RPBE//r2SCAN+rVV10 predicts that the reaction FeCl2(PMe3)* → FeCl2(PMe3)(g) at the added Fe atom (originally bonded to 4 Fe) on (110) surface of iron with one adatom (1.44 nm² cell) (remark: not checked against measurements; a ligand lies nearer to the terrace than to the adatom; a state may be metastable) has an E_des of the etch product of 2.00 eV.
r2SCAN+rVV10 predicts that an O atom (in CO; bonded to C; O-C 1.18 Å) of reacted Cr(CO)6 (split into C4CrO4 (on Rh) and 2 × CO (on Rh)) on pristine Rh(111) (coverage 1.01 per nm²) (remark: other products may be lower) has a vertical position with respect to the top non-H surface atom prior to adsorption of 2.6 angstrom.
r2SCAN+rVV10 predicts that one Si atom on free-standing monolayer h-BN with a six-atom hole (one ring) (remark: barely checked against measurements) has an adsorption energy E_ads at the most favourable site (referenced to the free atom, positive means bound) of 6.54 eV and a deepest-site energy referenced to an adatom on the defect-free sheet of -5.80 eV.
RPBE at r2SCAN's lattice gives a defect pair of substitutional hafnium on the aluminum site and hydrogen in an interstitial position in rhombohedral lanthanum aluminum oxide (space group R-3c) (charge +1, C1 symmetry, local vibrational mode: the 2nd highest of 4, mainly a stretch of Hf-H) (remark: may depend on the cell's size and k-points) a harmonic frequency ω of 1003 1/cm.
RPBE on r2SCAN geometries predicts that dissolved Sn in Nb4N3 (space group I4/mmm) (rich limits set by the pure elements or spontaneous vacancies, ignoring other compounds) (remark: the same calculation in r2SCAN missed its lab check; this route is in doubt) has an equilibrium activation energy Q for diffusion via Nb vacancies in the Nb-rich limit, measured from its lowest-energy site of 4.20 eV and a N-rich equilibrium activation enthalpy of diffusion via V_Nb, with its most stable site as the zero of energy of 2.83 eV.
r²SCAN gives substitutional sodium on the gallium site in wurtzite gallium mononitride (space group P63mc) (charge -1, Cs but nearly C3v symmetry, local vibrational mode: the 7th highest of 8, mostly of atoms other than the defect's Na, in a phonon gap) a normalized kinetic energy distribution (KED) weight in the mode for a neighboring N atom 2.20 Å away from the defect's Na of 0.33, a fraction of the mode's kinetic energy on an N atom 2.19 Å from the defect's Na (larger fraction of 2 such atoms) of 0.18, a fraction of the mode's kinetic energy on an N atom 2.19 Å from the defect's Na (smaller fraction of 2 such atoms) of 0.16, a proportion of the vibrational mode's kinetic energy localised on the sodium of the defect of 0.07 and a normalized kinetic energy distribution (KED) weight in the mode for a neighboring N atom 2.22 Å away from the defect's Na of 0.03.
transition-state theory on r2SCAN+rVV10 predicts that a bismuth adatom on rhenium (0001) (remark: this method missed its lab check on barriers; only a scale, as the barrier is under 3 kT) has a hopping rate per path in the easiest direction at 250 °C of 5.5e+10 s⁻¹ and a hopping rate per path in the easiest direction at 400 °C of 1e+11 s⁻¹.
ωB97M-V//ωB97X-D3(BJ) predicts that the encounter complex in the gas-phase protolytic reaction of Sc(NH2)Cl2 with NH3 yielding Sc(NH2)2Cl and HCl (singlet) (remark: not checked against measurements) has a H − H(separated reactants) at 298 K of -133.8 kJ mol⁻¹.